Computed values

compound & system & theory & remark & result \\
\hline
low-density amorphous InGaZnO$_4$ (5.24 g/cm³) & O atom (neighbours Ga at 1.87 Å (which has 4 O), Zn at 1.96 Å (4 O), In at 2.04 Å (5 O)), defect-free, quenched sample 3, 1 eV broadening, energy scale calibrated to ZnO's measured peak & LAK with a full core hole on r²SCAN geometries & such values missed their lab check; a learned potential made the glass & O K-edge onset energy (σ = 0.25 Mb) 531.91 eV; intensity-weighted mean energy of the O K-edge absorption (528–548 eV) 538.26 eV; photon energy of the 1st of 5 absorption maxima at the oxygen K edge 533.5 eV; position of the 2nd of 5 oxygen K-edge absorption peaks 536.0 eV; O K-edge XANES peak position (peak 3 of 5) 538.9 eV; O K-edge XAS peak position (4th of 5 peaks) 543.7 eV \\
Cl-terminated α-cristobalite SiO$_2$(101) (4.9 Cl/nm²) & reaction Cl* + BuSH → SBu* + HCl (BuSH = butanethiol), 1.63 nm² cell & r²SCAN+rVV10 & - & d(S–Si) of the new bond in the product 2.09 angstrom \\